Calculated properties

Crystal	Symmetry	Method	Remark	Electron effective mass m* [m₀]
Zn2SnGeW2O12	#147	mTASK	-	1.28
Bi4SnSiO10	#8	r²SCAN	-	0.68
Ag4CoIr3Te8	#166	HSE	-	0.30
YAgS2	#5	r²SCAN	-	0.51
NaS	I4/mmm	GGA-PBEsol	-	0.56
Al2Se3	#36	r2SCAN+rVV10	-	0.52
Sr12Si3GeO4	Pm	GGA-PBEsol	doubtful: the gap is so narrow that the bands may be inverted	0.12
Mg5SSe4	#71	r²SCAN	doubtful	0.31
BaSb2Ga2O7	#155	TASK	-	1.00
AsS2	#5	rVV10	-	0.57
Rb3Na6Sb2AsO12	#23	GGA-PBEsol	-	0.47
SrAu2SnS4	#23	DFT-LDA	-	0.41
SrCrMn2F8	Cmmm	r²SCAN	not the ground state	0.58
Pb2TeO5	C2/m	AK13	-	0.83
BaLaNO	#29	GGA-PBEsol	-	0.41
Bi2InO4F	#12	r2SCAN+D3(BJ)	-	0.49